PET-OMAD-S (machine-learned potential) run on MgCdHgS3 in Cm, no. 8 (remark: without LO-TO splitting) finished: highest phonon wavenumber at q = 0 (without LO–TO splitting) = 340 cm^-1
DFT-PBEsol run on Cd3BeS3Te in R3m (remark: doubtful) finished: mh* (harmonic average over directions) = 0.411 m0
DFT (r2SCAN) run on NiCuAs in F-43m, no. 216 finished: near-Fermi-level density of states (DOS, window half-width ≈ 0.2 eV) = 0.539 states/eV per atom, ⟨vF⟩ = 6.935 10⁵ m/s, ħω_p (directional average) = 7.052 eV, ρ0λ averaged over transport directions = 6.995 10⁻¹⁶ Ω m²
PET-OMat-S (machine-learned potential) run on Ni3In in Pm-3m finished: mean atomic volume = 13.0 Å³ per atom
DFT (LDA) run on AuInPd2 in Pmm2, no. 25 finished: theoretical energy band gap = 0.00 eV
DFT-PBEsol run on SrSbAs in P3m1, no. 156, cell parameters taken from BaSbAs (remark: doubtful) finished: ⟨vF⟩ = 5.793 10⁵ m/s, ρλ along the c-axis = 108.3 10⁻¹⁶ Ω m²
DFT (r2SCAN) run on ordered In0.5Ga0.5As0.75Sb0.25 in P3m1, no. 156, (0001)-plane biaxial strain: +1%, cell clamped out of plane finished: wavenumber of the lowest-lying optical phonon at the Brillouin zone centre (negative if imaginary) = 31.76 cm^-1
DFT (r2SCAN) run on RhPdZnAl in P4mm, at 6 GPa (remark: without LO-TO splitting) finished: highest phonon wavenumber at q = 0 (without LO–TO splitting) = 350 cm^-1
r2SCANh run on Pb2Sn2HgTe5 in Cm, no. 8 finished: theoretical energy band gap = 0.68 eV
PET-MAD-S 1.6 (machine-learned potential) run on V4N3 in I4/mmm, no. 139 finished: mean atomic volume = 9.3 Å³ per atom
hybrid DFT (HSE06) run on CsRbCaH4 in I4mm, no. 107, sheared by +1.5% between the [100] and [001] axes finished: theoretical direct band gap = 4.192 eV
SevenNet-0+D3(BJ) (machine-learned potential) run on SrTaNO2 in P4mm, no. 99 finished: mean atomic volume = 13.4 Å³ per atom
Stillinger-Weber (force field) run on Cd6S5Se in C222, no. 21 finished: mean atomic volume = 25.3 Å³ per atom
DFT (r2SCAN) run on BaCuZnAs2 in I-4m2, no. 119 finished: ρλ along the c-axis = 26.85 10⁻¹⁶ Ω m²
r2SCAN+rVV10 run on Fe3ZnC in Pm-3m finished: near-Fermi-level density of states (DOS, window half-width ≈ 0.4 eV) = 0.783 states/eV per atom, spin polarization near the Fermi level = -58.36 %, largest on-site spin moment = 2.370 μ_B
DFT-PBEsol run on Y4AsBiSb2 in Cmmm, no. 65, under biaxial strain of -1.2% in the (001) plane finished: mean atomic volume = 27.3 Å³ per atom